First-principles data

Ni on Co's site near Co on Si's site in CoSi2 (Fm-3m) was studied in r2SCAN meta-GGA, where its Ni offset from the closest perfect-lattice Co site equals 0.00 Å.